DFT results

r2SCAN-D4//rev-vdW-DF2 predicts that solid La(hmds)(C5Me5)2 (molecular solid, P-3, 6 f.u. per primitive cell) (remark: the same calculation in rev-vdW-DF2 missed its lab check on differences between like compounds) has a vibrationless sublimation energy Δ_subE at 0 K of 129.8 kJ mol⁻¹, an enthalpy of sublimation at 298 K, estimated as the static sublimation energy minus 2RT of 124.9 kJ mol⁻¹ and a D4 vdW part of the vibrationless sublimation energy of 96.5 kJ mol⁻¹.

r2SCAN+rVV10//rev-vdW-DF2 predicts that solid Zr(C12H24N3)2Cl2 (C12H24N3 has SMILES CC(C)N=C([N-]C(C)C)N1CCCCC1) (molecular crystal, space group P-1, 2 formula units per primitive cell, hypothetical packing copied from the Ti analogue) (remark: the same calculation in rev-vdW-DF2 missed its lab check on differences between like compounds) has a vibrationless sublimation energy Δ_subE at 0 K of 188.2 kJ mol⁻¹ and an enthalpy of sublimation at 298 K, estimated as the static sublimation energy minus 2RT of 183.2 kJ mol⁻¹.

r2SCAN+rVV10//rev-vdW-DF2 predicts that the sublimation Nb2(C3H9NSi)2(NMe2)6(s) → Nb2(C3H9NSi)2(NMe2)6(g) (C3H9NSi has SMILES C[Si](C)(C)[N-2]) (molecular crystal, space group P-1, 6 formula units per primitive cell, hypothetical packing copied from the Ta analogue) (remark: the same calculation in rev-vdW-DF2 missed its lab check on differences between like compounds) has a vibrationless sublimation energy Δ_subE at 0 K of 143.4 kJ mol⁻¹ and an enthalpy of sublimation at 298 K, estimated as the static sublimation energy minus 2RT of 138.5 kJ mol⁻¹.

r2SCAN-D4//rev-vdW-DF2 predicts that the sublimation 1/2 Yb2(dme)2(C3HF6O)6(s) → YbC13F18H13O5(g) (C3HF6O has SMILES [O-]C(C(F)(F)F)C(F)(F)F) (molecular crystal, space group P21/c, 2 formula units per primitive cell, an ordered model of a disordered crystal) (remark: the same calculation in rev-vdW-DF2 missed its lab check on differences between like compounds) has a vibrationless sublimation energy Δ_subE at 0 K of 181.1 kJ mol⁻¹ and an enthalpy of sublimation at 298 K, estimated as the static sublimation energy minus 2RT of 176.1 kJ mol⁻¹.

rev-vdW-DF2 predicts that solid Cr(CH2tBu)4 (CH2tBu has SMILES CC(C)(C)[CH2-]) (molecular crystal, space group Pbca, 8 formula units per primitive cell, an ordered model of a disordered crystal) (remark: this method missed its lab check on differences between like compounds; this functional's sublimation energies depend on the pseudopotentials) has a vibrationless sublimation energy Δ_subE at 0 K of 112.0 kJ mol⁻¹, an enthalpy of sublimation at 298 K, estimated as the static sublimation energy minus 2RT of 107.1 kJ mol⁻¹, a static sublimation energy without molecular relaxation of 117.4 kJ mol⁻¹ and an energy change on relaxing an isolated molecule from its crystal geometry of -5.4 kJ mol⁻¹.

rev-vdW-DF2 predicts that the sublimation In2(C12H26N2O2)2(Me)2(s) → In2(C12H26N2O2)2(Me)2(g) (C12H26N2O2 has SMILES CN(C)CCN(CC(C)(C)[O-])CC(C)(C)[O-]) (molecular solid in P21/c, primitive cell of 2 formula units, assumed to pack like the corresponding aluminum compound) (remark: this method missed its lab check on differences between like compounds; this functional's sublimation energies depend on the pseudopotentials) has a vibrationless sublimation energy Δ_subE at 0 K of 178.5 kJ mol⁻¹, an enthalpy of sublimation at 298 K, estimated as the static sublimation energy minus 2RT of 173.5 kJ mol⁻¹, a static sublimation energy without molecular relaxation of 188.8 kJ mol⁻¹ and an energy change on relaxing an isolated molecule from its crystal geometry of -10.3 kJ mol⁻¹.

rev-vdW-DF2 predicts that solid BiRh(O2CCF3)4 (molecular crystal, space group Pna21, 4 formula units per primitive cell) (remark: this method missed its lab check on differences between like compounds; this functional's sublimation energies depend on the pseudopotentials) has a vibrationless sublimation energy Δ_subE at 0 K of 136.7 kJ mol⁻¹, an enthalpy of sublimation at 298 K, estimated as the static sublimation energy minus 2RT of 131.8 kJ mol⁻¹, a static sublimation energy without molecular relaxation of 149.0 kJ mol⁻¹ and an energy change on relaxing an isolated molecule from its crystal geometry of -12.3 kJ mol⁻¹.

r2SCAN+rVV10//rev-vdW-DF2 gives solid Os(C10H16)(cod) (C10H16 has SMILES C=C[CH-]CCC(C)=C([CH2-])C) (molecular crystal, space group Pbca, 8 formula units per primitive cell, hypothetical packing copied from the Ru analogue) (remark: the same calculation in rev-vdW-DF2 missed its lab check on differences between like compounds) a vibrationless sublimation energy Δ_subE at 0 K of 123.2 kJ mol⁻¹ and an enthalpy of sublimation at 298 K, estimated as the static sublimation energy minus 2RT of 118.3 kJ mol⁻¹.

r2SCAN-D4//rev-vdW-DF2 predicts that solid Fe(C12H12) (C12H12 has SMILES c1c[cH-]c(CCc2ccc[cH-]2)c1) (molecular crystal, space group Pbca, Z = 8) (remark: the same calculation in rev-vdW-DF2 missed its lab check on differences between like compounds) has a vibrationless sublimation energy Δ_subE at 0 K of 85.1 kJ mol⁻¹, an enthalpy of sublimation at 298 K, estimated as the static sublimation energy minus 2RT of 80.2 kJ mol⁻¹ and a D4 vdW part of the vibrationless sublimation energy of 52.4 kJ mol⁻¹.

PBE0-D4//rev-vdW-DF2 predicts that solid Pb(C14H23)2 (C14H23 has SMILES CC(C)c1cc(C(C)C)c(C(C)C)[cH-]1) (molecular crystal, space group P-1, 1 formula unit per primitive cell) (remark: the same calculation in rev-vdW-DF2 missed its lab check on differences between like compounds) has a vibrationless sublimation energy Δ_subE at 0 K of 127.6 kJ mol⁻¹, a heat of sublimation at 298 K of 124.2 kJ mol⁻¹ and a D4 vdW part of the vibrationless sublimation energy of 153.0 kJ mol⁻¹.

PBE0-D4//rev-vdW-DF2 gives the sublimation 2 Ho(O2CtBu)3(s) → Ho2C30H54O12(g) (chain structure, space group P63/m, an ordered model of a disordered crystal) (remark: the same calculation in rev-vdW-DF2 missed its lab check on differences between like compounds; the volume may be wrong, to judge by measurements) a vibrationless sublimation energy Δ_subE at 0 K of 284.9 kJ mol⁻¹ and a heat of sublimation at 298 K of 280.3 kJ mol⁻¹.

r2SCAN+rVV10//rev-vdW-DF2 predicts that the sublimation Hf2(C6H15NSi)2(NMe2)4(s) → Hf2(C6H15NSi)2(NMe2)4(g) (C6H15NSi has SMILES CC[Si]([N-2])(CC)CC) (molecular crystal, space group P21/c, 2 formula units per primitive cell, hypothetical packing copied from the Ti analogue) (remark: the same calculation in rev-vdW-DF2 missed its lab check on differences between like compounds) has a vibrationless sublimation energy Δ_subE at 0 K of 159.3 kJ mol⁻¹ and a heat of sublimation at 298 K of 157.0 kJ mol⁻¹.